Calculated properties

1. MgYPt$_2$Si$_2$ in P$\bar{3}$m1: SCAN density of states within about 0.2 eV of the Fermi level 0.341 states/eV per atom
2. MgIrZn in Amm2: r2SCAN energy of formation -0.35 eV per atom
3. W$_5$Pt in Cmmm: PET-OMat-S (machine-learned potential) (remark: without LO-TO splitting) top optical phonon 187 cm⁻¹
4. Si2CN4 in Aea2, +2.4% uniaxial strain along [100]: PET-MAD-S 1.6 (machine-learned potential) (remark: without LO-TO splitting) top optical phonon 2265 cm⁻¹
5. CsKLi$_2$O$_2$ in Cm: PBEsol energy of formation -1.41 eV per atom
6. Mg$_2$NF in R$\bar{3}$m: HSE06 calculated smallest direct gap 2.043 eV
7. YAuAgMg in F$\bar{4}$3m: PET-OMat-S (machine-learned potential) longitudinal speed of sound in a polycrystal 3.247 km/s, transverse speed of sound in a polycrystal 1.196 km/s, elastic Debye temperature 146.2 K
8. NiPd in R$\bar{3}$m, lattice fixed to that of NiCu: r2SCAN density of states within about 0.2 eV of the Fermi level 1.005 states/eV per atom, mean Fermi velocity 3.736 10⁵ m/s, spin polarisation near the Fermi level -64.78 %, largest spin moment on one atom 0.852 μB
9. fluorite-type MgF$_2$: PBEsol calculated band gap 6.27 eV [expt.: MgF2 (P42/mnm): band gap = 12.2 eV]
10. CaHOBr in P6$_3$mc: r2SCAN volume 17.3 Å³ per atom
11. TaNi in P4/mmm: optB88-vdW energy of formation -0.17 eV per atom
12. La$_4$Ga$_2$Si$_5$Ge in C2: PBEsol energy of formation -0.75 eV per atom
13. BaSrCa$_2$O$_8$ in C2/m: MS1 energy of formation -2.07 eV per atom
14. Ba$_2$MgAl$_7$ in P$\bar{4}$m2: PBEsol (remark: without LO-TO splitting) top optical phonon 342 cm⁻¹
15. GeCu$_2$O$_4$ in Fddd: r2SCAN volume 10.8 Å³ per atom
16. Hg$_2$Cd$_2$Se$_3$Te in Pm, under biaxial strain of +1.5% in the (100) plane: LDA lowest optical phonon at the zone centre (negative if imaginary) 22.35 cm⁻¹
17. Ca$_2$SbI in R$\bar{3}$m: SCAN+rVV10 hole mass (harmonic mean over directions) 0.512 m_e
18. InSnF$_5$ in Immm, under biaxial strain of +0.75% in the (001) plane: DD-RSH-CAM calculated smallest direct gap 5.863 eV
19. LaMg$_2$Zn$_2$ in I4/mmm: HSE06 (remark: doubtful: it includes the strain energy of another functional's geometry) energy of formation -0.26 eV per atom
20. As$_4$SiS$_8$ in F$\bar{4}$3m, at 2 GPa: r2SCAN lowest optical phonon at the zone centre (negative if imaginary) 52.62 cm⁻¹, mean electronic relative permittivity 10.30, long-wavelength refractive index (mean over directions) 3.210, birefringence (extraordinary less ordinary index) 0.000
21. Sc$_4$BiSb$_3$Te$_4$ in I4mm: OFR2 density of states within about 0.4 eV of the Fermi level 0.472 states/eV per atom
22. Ba$_4$MgZn in P4/mmm: HSE06 volume 47.7 Å³ per atom
23. Ti2Sn2O7 in C2/m: PBEsol (remark: without LO-TO splitting) top optical phonon 719 cm⁻¹
24. Cu$_2$HgSnSe$_2$Te$_2$ in Fmm2: PBEsol bulk modulus 56 GPa
25. C$_2$H$_6$Zn in P2$_1$/c, at 1 GPa: HSE06+BSE binding energy of the lowest direct exciton 1.220 eV, energy of the lowest bright exciton 4.851 eV, refractive index at 589 nm with excitons 1.923
26. Co$_3$PtSi$_4$ in R3: PBEsol volume 11.5 Å³ per atom
27. Cs2MoOF5 in I4mm, -2.4% biaxial strain in the (001) plane: HSE06 net moment 0.11 μB per atom
28. LaIn$_2$HgSi in I4mm: HSE06 (remark: without LO-TO splitting) top optical phonon 251 cm⁻¹
29. In3AlSb4 in P3m1: PBEsol lowest optical phonon at the zone centre (negative if imaginary) 27.28 cm⁻¹, mean lattice thermal conductivity at 300 K 8.471 W/(m K), lattice thermal conductivity across the c axis at 300 K 9.277 W/(m K), mean lattice thermal conductivity at 300 K with a single isotope of each element 8.520 W/(m K)
30. BeTe in P$\bar{3}$m1: SevenNet-l3i5+D3(BJ) (machine-learned potential) volume 21.9 Å³ per atom
31. Pb$_2$MgSnTe$_4$ in P4mm, lattice fixed to that of Pb$_2$CdSnTe$_4$: PBEsol (remark: without LO-TO splitting) top optical phonon 191 cm⁻¹
32. Ti$_6$HfSiC$_4$ in P$\bar{6}$m2: HSE12s calculated band gap 0.00 eV